Simulation summary

## amorphous mixed oxide of indium, gallium and zinc in the atomic proportions 4:2:3, O atom (of those within 4 Å) whose 1s level changes most at an O vacancy (charge 0)
LAK ΔSCF on r²SCAN geometries results
remark: not checked against measurements; a learned potential made the glass; some sites may ionize in a larger cell; some sites include a lasting rearrangement of the glass
core-level O 1s binding-energy shift (relative to its element's mean in the defect-free film, mean over 19 sites): -0.25 eV
core-level O 1s binding-energy shift (relative to its element's mean in the defect-free film, lowest of 19 sites): -0.96 eV
core-level O 1s binding-energy shift (relative to its element's mean in the defect-free film, highest of 19 sites): 0.36 eV
scatter (1σ) of the core-level O 1s binding-energy shift (over 19 sites): 0.35 eV
core-level O 1s binding-energy shift (relative to its element's mean in the defect-free film, mean over the 3 sites where it's bonded to 3 In and 1 Zn): -0.20 eV
core-level O 1s binding-energy shift (relative to its element's mean in the defect-free film, mean over the 3 sites where it's bonded to 1 In, 1 Ga and 1 Zn): -0.49 eV

## YAl3N4 (space group Cm), Ni on Y's site, an ordered alloy
r²SCAN with HSE06 band edges results
remark: this method missed its lab check
lowest stable charge: -1 e

## 3-layer H-MoTe<sub>2</sub> with AbA CaC AbA stacking, stacking order: bottom → top, anions: uppercase, doping: symmetric dual gate, carrier temperature: 300 K, geometry: fixed
r²SCAN+rVV10 results
remark: not checked against measurements
share of the carriers on layer 1 from the bottom with 1×10¹³ electrons per cm²: 0.24
share of the carriers on layer 2 from the bottom with 1×10¹³ electrons per cm²: 0.51
share of the carriers on layer 3 from the bottom with 1×10¹³ electrons per cm²: 0.24
share of the carriers on layer 1 from the bottom with 3×10¹³ electrons per cm²: 0.31
share of the carriers on layer 2 from the bottom with 3×10¹³ electrons per cm²: 0.39
share of the carriers on layer 3 from the bottom with 3×10¹³ electrons per cm²: 0.31

## F atom loss from gaseous GeHF<sub>3</sub> to form GeHF<sub>2</sub>
PBE0-D3(BJ)//ωB97X-D3(BJ) results
remark: not checked against measurements
bond dissociation energy at 0 K: 5.28 eV